Computed values

hexagonal Ga2S3 (space group P61); r2SCAN; formation energy from the elements -0.81 eV per atom [experiment: Ga2S3 (Cc): formation enthalpy -122.8 kcal/mol (298 K)]
KLaMnWO6 (space group P21); HSE06; formation energy from the elements -2.54 eV per atom
Nb4GaC3 (space group P63/mmc); r2SCAN; formation energy from the elements -0.66 eV per atom
Be2SnGeP4 (space group I-4); r2SCAN; formation energy from the elements -0.31 eV per atom
Gd2Al2Si3O12 (space group #142); r2SCAN; formation energy from the elements -3.28 eV per atom
Cs5RbPtTe2 (space group #62); r2SCAN+rVV10; formation energy from the elements -0.86 eV per atom
Ca4La5Ge10 (space group #65); r2SCAN; formation energy from the elements -0.82 eV per atom
BaAg2SiS4 (space group #121); r2SCAN+rVV10; formation energy from the elements -1.08 eV per atom
Ti5CN3 (space group R3m); r2SCAN; formation energy from the elements -1.59 eV per atom
NiGe(OH)6 (space group #148); r2SCAN+U; formation energy from the elements -1.32 eV per atom
Li3VO4 (space group I-42m); r2SCAN; formation energy from the elements -2.54 eV per atom
TiAg2Au (space group P4/nmm); r2SCAN; formation energy from the elements -0.19 eV per atom
Be2Se3 (space group Pnma), no spin; r2SCAN+rVV10; formation energy from the elements -0.64 eV per atom
Pd12Cu3Sb4 (space group P63/m); r2SCAN; formation energy from the elements -0.32 eV per atom
NaMgCuSi (space group #31); r2SCAN; formation energy from the elements 0.03 eV per atom
Pd2Bi3 (space group P63/mmc); r2SCAN; formation energy from the elements -0.21 eV per atom
LiCa2ICl4 (space group #2); r2SCAN+rVV10; formation energy from the elements -2.40 eV per atom
NaBa2(O2)3 (space group #136); r2SCAN; formation energy from the elements -1.57 eV per atom
KSr2Ca2N2ClF2 (space group #160); r2SCAN; formation energy from the elements -2.13 eV per atom
KPt2Sn (space group #194); r2SCAN; formation energy from the elements -0.39 eV per atom
Cs4B5C25 (space group #38); r2SCAN; formation energy from the elements -0.14 eV per atom
MgSc2O4 (space group #227); HSE06; formation energy from the elements -3.43 eV per atom
NaBa31Ti7PN32 (space group P1); r2SCANh; formation energy from the elements -0.99 eV per atom
TiWCS2 (space group #156); r2SCAN+rVV10; formation energy from the elements -0.97 eV per atom